| crystal | space group | system | method | remark | result | expt. |
|---|---|---|---|---|---|---|
| ordered AlAs0.75Sb0.25 | Amm2, no. 38 | - | PBEsol | - | hole effective mass m_h* harmonically averaged over directions 0.217 m_e; G_H 35.98 GPa; Hill Young's modulus E_H 91.36 GPa; Poisson's ratio ν_H in the Hill approximation 0.270; Vickers hardness (empirical model) 5.432 GPa | - |
| Ge1 N4 O2 Si2 Ti1 | P1, no. 1 | +2% strain along the [010] axis, no transverse cell relaxation | LDA | - | hole effective mass m_h* harmonically averaged over directions 2.162 m_e | - |
| ordered Ge2.5Si0.5N4 | Pm, no. 6 | under 5 GPa pressure | PBE | doubtful | hole effective mass m_h* harmonically averaged over directions 8.324 m_e | - |
| 2H-SiC | P63mc | -1.5% uniaxial strain along [0001] | PBEsol | - | hole effective mass m_h* harmonically averaged over directions 0.624 m_e; energy relative to the unstrained structure 3.982 meV atom⁻¹; uniaxial stress (+ tensile, − compressive) -8.182 GPa | unstrained SiC (α, hexagonal, P63mc): hole mass = 1 m_e |